DFT results

1. Sr2CdAsSb in Cmc2_1: DFT-PBEsol formation energy -0.92 eV per atom
2. WPtCd in P4/nmm: vdW-DF3-opt1 formation energy -0.16 eV per atom
3. CsLaTe2 in P6_3/mmc: DFT-r2SCAN formation energy -1.78 eV per atom
4. In4GaN2Sb3 in R3m: MS0 formation energy 0.24 eV per atom
5. Na2HfZr3N6 in Cm: SOGGA (remark: doubtful: it includes the strain energy of another functional's geometry) formation energy -1.50 eV per atom
6. Mg8Ni3Rh in C2/m: r2SCAN+rVV10 formation energy -0.14 eV per atom
7. Sc2ZrPd3 in P4/mmm: r2SCAN+SOC formation energy -0.81 eV per atom
8. RhAl3 in Pm-3n: DFT-r2SCAN formation energy -0.64 eV per atom